Computed values

With r²SCAN, we obtain for Na$_{2}$RhO$_{2}$F (space group P$\bar{3}$m1) a minimum Rh–O interatomic distance of 2.08 Å, a minimum Na–F interatomic distance of 2.27 Å and a minimum Na–O interatomic distance of 2.37 Å. Calculations on Pd$_{2}$Au$_{3}$Al$_{2}$ (space group C2/m) with r²SCAN yield a stiffness matrix element C$_{46}$ of 0.5 GPa.